Calculated properties

| Formula | Symmetry | System | Method | Remark | Result |
|---|---|---|---|---|---|
| Sc5In2N7 | R-3m | - | PET-OMat-S (machine-learned potential) | without LO-TO splitting | top zone-centre optical mode 618 cm-1 |
| InGaAlN3 | Cm | - | GGA-PBEsol | - | a 12.06 Å; length of lattice vector b 3.260 Å; c-axis length 7.773 Å; theoretical density 5.697 g cm⁻³; mean nearest-neighbour distance 1.950 Å; ∠(a, c) of the conventional cell 104.7 ° |
| Cs2NaAlCl6 | Fm-3m | - | GGA-PBEsol | - | me* 0.43 m0 |
| ScAlAs2 | P3m1 | at a pressure of 4 GPa | HSEsol | - | calculated Eg^dir 2.403 eV |
| ZrSnTe4 | P3m1 | -0.8% biaxial strain parallel to (0001) | PBE+D3(BJ) | - | a 3.971 Å; c-axis length 13.17 Å; theoretical density 6.647 g cm⁻³; mean nearest-neighbour distance 2.916 Å; shortest Te–X distance (X in the first shell) 2.901 Å; d_max from Te to its first coordination shell 2.937 Å |
| CoNiGeSi | Pm | - | GGA-PBE | doubtful: it includes the strain energy of another functional's geometry | enthalpy of formation -0.4 eV per atom |
| La2Ru6InSi3 | Pmm2 | uniaxial strain ε = -1.5% along [001] | GGA-PBEsol | doubtful | d_max from La to its first coordination shell 3.742 Å |
| YZr3 | Pm-3m | - | revPBE | - | average volume per atom 25 A^3/atom |
| AlInGa2O6 | R3 | - | r²SCAN | - | me* 0.28 m0 |
| SnSi2 | P6/mmm | - | DFT-LDA | doubtful: it relaxed to a cell whose proportions differ from the given one's by over 8% | average volume per atom 19 A^3/atom |
| CdZnO2 | P3m1 | +2% biaxial (0001) strain at constant perpendicular cell length | PET-OMat-S (machine-learned potential) | - | total energy per atom referenced to zero strain 7.556 meV/atom; mean in-plane normal stress in the tension-positive convention 3.999 GPa |
| CuAsC2O6 | R-3 | - | PBE+U+D3 | - | mh* (harmonic average over directions) 2.297 m0 |
| FeBr2 | - | 2D form | GGA-PBEsol | - | workfunction 5.1 eV |
| InGa3C3 | P-6m2 | - | PET-MAD-S 1.6 (machine-learned potential) | - | enthalpy of formation 0.6 eV per atom |
| IrCu3Al8 | C222 | +3% biaxial strain in the (010) plane, other dimensions held | GGA-PBE | - | mean density of states in a window of roughly ±0.4 eV centred on EF 0.402 states/eV per atom; mean in-plane normal stress in the tension-positive convention 6.535 GPa |
| KLiTa2O6 | R3 | at a pressure of 6 GPa | GGA-PBEsol | - | (V − V0)/V0 -5.876 % |